First-principles data

crystal	case	method	remark	core-level C 1s binding-energy shift (relative to C bonded to 3 H and O in gaseous SiPh(OMe)3) [eV]
α-cristobalite SiO2(101) with 4.9 single silanols per nm²	C atom (in C3H9O3Si; bonded to 3 H and O; one of 3 alike) of the adsorbed product of the step O-H* + SiPh(OMe)3 → O-Si(OMe)3* + C6H6, coverage 0.61 per nm²	HSE06 ΔSCF on r²SCAN+rVV10 geometries	not checked against measurements; the product may have lower forms	0.25